{"compound": "tetragonal LaMnFeSi2(100)", "space_group": "I-4m2, #119", "system": "film thickness 7.9 Å", "method": "WC", "E_vac − EF [eV]": 3.9}
{"compound": "Ti2RuSi2", "system": "(100) thin film, slab thickness of about 9 Å, indexed in the ordered cell, Ti atoms nearest the surface replaced with Ta", "method": "MS1", "E_vac − EF [eV]": 4.4}